Q: What does rSCAN give for CaNi2Si [#166]?
A: The electronic density of states near the Fermi level (within about 0.2 eV) is 0.550 states/eV per atom and the average electron speed at the Fermi level is 5.539 10⁵ m/s.

Q: What does PBEsol give for Y2AuCu [#123]?
A: The electronic density of states near the Fermi level (within about 0.2 eV) is 0.589 states/eV per atom, the average electron speed at the Fermi level is 5.410 10⁵ m/s, the Hill shear modulus is 35.81 GPa, the Young's modulus E in the Hill approximation is 94.63 GPa, the elastic stiffness c11 is 137.3 GPa and the elastic stiffness c12 is 58.71 GPa.

Q: What does PBEsol give for Nb2Mo2CN2 [#44]?
A: The electronic density of states near the Fermi level (within about 0.2 eV) is 0.429 states/eV per atom.

Q: What does SCAN give for Zr4SiSn [I422]?
A: The electronic density of states near the Fermi level (within about 0.2 eV) is 0.451 states/eV per atom.

Task: estimate the HSE06 result for TiWN [#74].
Answer: electronic density of states near the Fermi level (within about 0.2 eV) 0.370 states/eV per atom

Task: estimate the MS0 result for PtAlO4 [Cmmm].
Answer: electronic density of states near the Fermi level (within about 0.2 eV) 0.431 states/eV per atom

Task: estimate the vdW-DF-cx result for Y2ZnSi [#38].
Answer: electronic density of states near the Fermi level (within about 0.2 eV) 0.960 states/eV per atom and average electron speed at the Fermi level 2.310 10⁵ m/s

Task: estimate the PBEsol result for IrAg2CuAl4 [#156] (+1.6% strain applied along the [11-20] axis).
Answer: electronic density of states near the Fermi level (within about 0.2 eV) 0.237 states/eV per atom, E_strained − E_unstrained 1.743 meV atom⁻¹ and σ (uniaxial, tension positive) 2.224 GPa

Task: estimate the PBEsol result for Cr3Si-type trimolybdenum silicide (lattice fixed to that of Mo3Al) (remark: doubtful).
Answer: electronic density of states near the Fermi level (within about 0.2 eV) 0.435 states/eV per atom

Task: estimate the HISS result for Cr2Ir [#63] (shear strain of +3.38% between the [100] and [010] directions) (remark: doubtful: the cells may differ in a second way, such as a distortion that only some of them made, so their differences needn't come from the stated change).
Answer: electronic density of states near the Fermi level (within about 0.2 eV) 0.437 states/eV per atom, E_strained − E_unstrained 2.515 meV atom⁻¹ and shearing stress 5.035 GPa

Q: What does rVV10 give for SnSTe [#166]?
A: The electronic density of states near the Fermi level (within about 0.2 eV) is 0.477 states/eV per atom.

Task: estimate the r2SCAN result for Sr2MgAlIn2 [#8] (+1.5% strain applied along the [010] axis).
Answer: electronic density of states near the Fermi level (within about 0.2 eV) 0.384 states/eV per atom, E_strained − E_unstrained 1.445 meV atom⁻¹ and σ (uniaxial, tension positive) 1.004 GPa